First-principles data

DFT-r2SCAN run on hexagonal Sc6AuBi2 in P-62m finished: states at the Fermi level = 0.61 per eV per atom